Task: estimate the r2SCANh, of the electrons alone, at long wavelengths result for YAu8Sc7S16 (Pm).
Answer: birefringence 0.374 and refractive index 2.763

Q: What does HSEsol, of the electrons alone, at long wavelengths give for MgAl4Te7 (P1)?
A: The birefringence is 0.038 and the refractive index is 2.588.

Q: What does r2SCANh, of the electrons alone, at long wavelengths give for Cs2LuGaO4 (I-4)?
A: The birefringence is 0.022 and the refractive index is 1.760.

Task: estimate the PBE0, of the electrons alone, at long wavelengths result for Ca2Hf3O8 (C2/m).
Answer: birefringence 0.166 and refractive index 1.841

Task: estimate the r2SCAN, of the electrons alone, at long wavelengths result for SiB8O8F12 (P1).
Answer: birefringence 0.083 and refractive index 1.342

Task: estimate the r2SCAN, of the electrons alone, at long wavelengths result for TaO2Br (Im-3).
Answer: birefringence 0.000 and refractive index 1.997

Task: estimate the r2SCAN, of the electrons alone, at long wavelengths result for ZnSi2O5 (Pnnm).
Answer: birefringence 0.034 and refractive index 1.715

Q: What does r2SCAN+U, of the electrons alone, at long wavelengths give for TiWO5 (P2_1/c)?
A: The birefringence is 0.211 and the refractive index is 2.418.

Task: estimate the r2SCAN, of the electrons alone, at long wavelengths result for keatite (SiO2) (P43212).
Answer: birefringence 0.010 and refractive index 1.508
As measured, SiO2 (quartz) has a refractive index of 1.544 (at 589 nm, single tabulated index). As measured, SiO2 (quartz, P3121) has a size of the birefringence of 0.009 (amethyst quartz).

Q: What does HSE06, of the electrons alone, at long wavelengths give for TeO2 (P3_121)?
A: The birefringence is 0.267 and the refractive index is 2.049.
Measurements on TeO2 (paratellurite, P41212) find a refractive index of 2.41 (single crystal). Measurements on TeO2 (tellurite, Pbca) find a size of the birefringence of 0.35 (single crystal, at 671 nm).

Task: estimate the r2SCAN, of the electrons alone, at long wavelengths result for RbLuF4 (P2_1/m).
Answer: birefringence 0.022 and refractive index 1.471

Q: What does HSE06, on the structure from r2SCAN+U, of the electrons alone, at long wavelengths give for Sr2RhMoO6 (I4/m)?
A: The birefringence is 0.045 and the refractive index is 2.544.

Q: What does HSEsol, of the electrons alone, at long wavelengths give for MgCd3Si4P8 (P1)?
A: The birefringence is 0.041 and the refractive index is 2.941.

Task: estimate the r2SCANh, of the electrons alone, at long wavelengths result for Zn2Ti3O8 (P31c).
Answer: birefringence 0.321 and refractive index 2.178

Task: estimate the r2SCAN, of the electrons alone, at long wavelengths result for Cd2Si2As3P (C2).
Answer: birefringence 0.034 and refractive index 3.300

Q: What does r2SCAN, of the electrons alone, at long wavelengths give for NaAlO2 (I-42d)?
A: The birefringence is 0.026 and the refractive index is 1.588.
Measurements on NaAlO2 (Pna21) find a refractive index of 1.566 (at 589 nm).

Task: estimate the r2SCAN, of the electrons alone, at long wavelengths result for RaLa4Ti4O15 (P-3c1).
Answer: birefringence 0.117 and refractive index 2.366

Q: What does r2SCANh, of the electrons alone, at long wavelengths give for Mg2ZnP2 (P3m1)?
A: The birefringence is 0.072 and the refractive index is 2.969.

Q: What does r2SCAN, of the electrons alone, at long wavelengths give for Ba3Hf2O7 (I4/mmm)?
A: The birefringence is 0.012 and the refractive index is 2.040.

Q: What does r2SCAN, of the electrons alone, at long wavelengths give for NdAsSe (Amm2)?
A: The birefringence is 0.581 and the refractive index is 3.680.

Task: estimate the HSE06, of the electrons alone, at long wavelengths result for Pb3WO6 (R3).
Answer: birefringence 0.169 and refractive index 2.321

Q: What does r2SCAN, of the electrons alone, at long wavelengths give for LuB3O6 (Cc)?
A: The birefringence is 0.117 and the refractive index is 1.722.

Task: estimate the r2SCANh, of the electrons alone, at long wavelengths result for MgTiMoO6 (R3).
Answer: birefringence 0.163 and refractive index 2.191

Q: What does PBE0, of the electrons alone, at long wavelengths give for SrAcGaTiO6 (P2_1/m)?
A: The birefringence is 0.013 and the refractive index is 2.107.